MgTi₅In₂ [Amm2] was studied in DFT (r2SCAN), where its saturation magnetic polarisation J_s equals 0.50 T and its spin polarisation at the Fermi level equals -4 %.
Cs(NH3)2Te [C2/c] was studied in r2SCAN+rVV10, where its atomic volume equals 14.8 A^3/atom.
C₁₃H₁₈Cl₂FeN₄O [P1] was studied in r2SCAN+rVV10, where its average Bader volume of N equals 14.4 Å3, its average Bader volume of H equals 5.9 Å3, its average Bader volume of Fe equals 10.0 Å3, its average Bader volume of C equals 9.3 Å3, its average Bader volume of O equals 15.9 Å3 and its average Bader volume of Cl equals 33.1 Å3.
Within DFT (r2SCAN), CaMg₂Au₆ [Immm] is found to have an electronic density of states at the Fermi level N(E_F) of 0.33 per eV per atom.
Within r2SCAN+rVV10, K₂HgHCl₅ [Cmc2₁] is found to have an energy above the convex hull of 22 meV atom⁻¹, an atomization energy per atom of 2.73 eV atom⁻¹, a crystal density of 3.38 g/cm3 and a heat of formation with spin-orbit effects included of -1.449 eV atom⁻¹.
Cs3Zn2CoF9 [R-3m] was studied in r2SCAN+U, where its magnetic moment per atom equals 0.20 μ_B/atom.
BaCa₂Al₉ [R3̄m] was studied in DFT (r2SCAN), where its formation energy from the elements equals -0.26 eV atom⁻¹.
Within DFT (r2SCAN), Ca₂NpF₈ [I4/mmm] is found to have an atomic volume of 14.9 A^3/atom.
Within DFT (r2SCAN), ScZrRu [Cmcm] is found to have a plasma energy of 4.06 eV, an rms Fermi velocity ⟨v_F²⟩^(1/2) of 4.27 ×10⁵ m/s, a ρλ of 13.7 ×10⁻¹⁶ Ω m², a smallest principal plasma frequency of 3.56 eV, a maximum plasma frequency of 4.42 eV and a ρ_0λ along the best axis of 11.7 ×10⁻¹⁶ Ω m².
La₃CuAl₃Ge₂ [P6̄2m] was studied in DFT (r2SCAN), where its electronic density of states at the Fermi level N(E_F) equals 0.48 per eV per atom.
Rb₂NaFeF₆ [Fm3̄m] was studied in r2SCAN+U, where its Pugh ratio (K/G) equals 1.68, its speed of sound (longitudinal) equals 4.62 km/s, its v_t equals 2.66 km/s, its v_m equals 2.95 km/s, its Debye temperature (Θ_D) equals 356 K and its amorphous limit of the lattice thermal conductivity equals 0.91 W/(m K).
Within r2SCAN+rVV10, NH4Sc(NH3)F4 [C2] is found to have a density of states effective mass for electrons of 5.6 m_0, an effective DOS N_c (T = 300 K) of 3.4e+20 cm⁻³, a ΔE to next CB of 0.29 eV, a hole eff. mass of 3.6 m_0, a valence band DOS mass of 5.1 m_0 and an effective DOS N_v (T = 300 K) of 2.9e+20 cm⁻³.
CuAgZn₆ [P6̄m2] was studied in DFT (r2SCAN), where its average Bader volume of Cu equals 13.8 Å3, its average Bader volume of Ag equals 17.2 Å3 and its average Bader volume of Zn equals 13.5 Å3.
Nb3Mo2Rh [P4/mmm] was studied in DFT (r2SCAN), where its molybdenum electric field gradient (V_zz) equals 3.40 ×10²¹ V/m², its Mo-site field-gradient asymmetry parameter equals 0.00, its unsigned quadrupole coupling constant (QCC) of Mo equals 1.81 MHz, its position of the highest-frequency peak in the molybdenum NQR spectrum equals 0.542 MHz, its rhodium electric field gradient (V_zz) equals -8.36 ×10²¹ V/m² and its Rh-site field-gradient asymmetry parameter equals 0.00.
Ta₁₁Ga₄ [P2/m] was studied in DFT (r2SCAN), where its formation energy from the elements equals -0.21 eV atom⁻¹.
Within r2SCAN+U, Y₃Cu₂CmO₈ [P4mm] is found to have a calculated E_gap of 0.17 eV.
Within DFT (r2SCAN), Ca2CoNi3As4 [P-4m2] is found to have a relative change in magnetic moment per unit volumetric strain, (dM/M)/(dV/V) of 1.27 and a bulk modulus −V(∂P/∂V) of 107 GPa.
Within DFT (r2SCAN), Ba₂AgZn₄In₃ [P4̄m2] is found to have a formation energy from the elements of -0.34 eV atom⁻¹.
Fr₂AgGaCl₆ [Fm3̄m] was studied in r2SCAN+rVV10, where its distance between the nearest gallium and chlorine atoms equals 2.40 Å, its distance between the nearest silver and chlorine atoms equals 2.73 Å and its distance between the nearest francium and chlorine atoms equals 3.63 Å.
LaAuZn₂ [F4̄3m] was studied in DFT (r2SCAN) (remark: elastically unstable), where its crystal density equals 9.20 g/cm3.
Ba₂LaYS₄ [P2/m] was studied in r2SCAN+rVV10, where its average Bader charge of Ba equals 1.26 e, its average Bader charge of La equals 1.70 e, its average Bader charge of Y equals 1.90 e and its average Bader charge of S equals -1.53 e.
Recoil-free γ-ray resonance absorption by iridium-193 in CrIr₃ [P6₃/mmc] was studied in DFT (r2SCAN), where its chemical isomer shift of Ir relative to iridium metal equals 0.64 mm/s.
Within DFT (r2SCAN), MgAu₂Al [P6₃/mmc] is found to have a resistivity–mean free path product along the worst axis of 22.4 ×10⁻¹⁶ Ω m².
C22H16N2O [P1] was studied in r2SCAN+rVV10 shifted to the HSE06 gap, where its absorption threshold for vertical transitions at α = 1 μm⁻¹ equals 3.51 eV, its calculated energy difference ΔE (absorption onset minus band gap) equals 0.02 eV, its absorption threshold for vertical transitions at α = 10 μm⁻¹ equals 4.03 eV, its linear absorption coefficient (direct transitions, 589 nm) equals 0.00 per μm and its limiting efficiency of a 0.5-micrometre-thick solar cell based on the direct absorption spectrum equals 1.1 %.
Sc₃S₄ [I4/mmm] was studied in DFT (r2SCAN), where its atomic volume equals 19.7 A^3/atom.
Y2MnIr3Si4 [P-4m2] was studied in DFT (r2SCAN), where its bulk modulus B equals 162 GPa.
Within DFT (r2SCAN), Y₃RhCu₃ [C2/m] is found to have a formation energy from the elements of -0.38 eV atom⁻¹.
Within DFT (r2SCAN), NiCu2Ga8 [C2/m] is found to have a width of the hyperbolic region of 0.00 eV and a mean interband ε″ (800–2500 nm) of 69.
Within DFT (r2SCAN), Sr₂Au₇Ge [P4̄m2] is found to have an interband contribution to ε_2 at 0.5 eV of 96, an interband contribution to ε_2 at 0.75 eV of 56, an interband contribution to ε_2 at 1 eV of 29, an interband contribution to ε_2 at 1.25 eV of 25, an interband contribution to ε_2 at 1.5 eV of 18 and an interband contribution to ε_2 at 2 eV of 12.
Na₂CuCl₄ [C2/m] was studied in r2SCAN + spin-orbit coupling, where its m_L(Cu) with the spin axis along [0.57 0 1] equals 0.021 Bohr magnetons and its m_orb(Cu) for M ∥ b equals 0.027 Bohr magnetons.
Within r2SCAN+rVV10, RbAgSb2S4 [C2/c] is found to have an energy above the convex hull of 10 meV atom⁻¹, an atomization energy per atom of 3.30 eV atom⁻¹, a crystal density of 4.21 g/cm3 and a heat of formation with spin-orbit effects included of -0.555 eV atom⁻¹.
Sc₃Zr₂Ag₃ [Immm] was studied in DFT (r2SCAN), where its G equals 28.4 GPa, its Young's modulus equals 76.7 GPa, its ν equals 0.35, its crystal density equals 6.37 g/cm3, its bulk modulus −V(∂P/∂V) equals 85.6 GPa and its universal anisotropy factor A_U equals 1.6.